When δ-tantalum nitride (Fm-3m) is calculated with r2SCAN meta-GGA, the calculated density is 15.24 g/cm³, the formation energy with respect to competing phases is 395 meV/atom, the atomisation energy per atom is 7.30 eV/atom and the DOS at the Fermi level is 0.36 per eV per atom. In experiments on TaN (Fm-3m), the density is 15.6 g/cm³ (δ, fcc). In experiments on TaN (hexagonal, P-62m), the cohesive energy is 7.8 eV per atom (atomization enthalpy at 298 K, thermochemical cycle).